Within rVV10, C₁₄H₁₀Sb₄ (P1̄) is found to have a Poisson's ratio ν_H in the Hill approximation of 0.285.
Within PBEsol, NbCoCu4 (F-43m) is found to have a Poisson's ratio ν_H in the Hill approximation of 0.327, an isotropic aggregate V_P of 5.717 km s⁻¹, a shear sound speed (polycrystalline) of 2.897 km s⁻¹ and a Debye temperature (elastic) of 420.9 K.